According to rVV10, P substituting for Se (site 6 of 6) in InGa3TeSe3 (P1) (1 in 12) has a unit-cell edge length a of 4.014 Å, a b lattice parameter of 6.927 Å, a c-axis length of 16.53 Å, a ⟨d⟩ from the doped site to its 3 NNs of 2.528 Å and an atomic volume change ΔΩ/Ω0 of -1.304 %. According to r²SCAN, Cu2In (No. 63) has a unit-cell edge length a of 8.839 Å, a b lattice parameter of 4.740 Å and a c-axis length of 4.293 Å.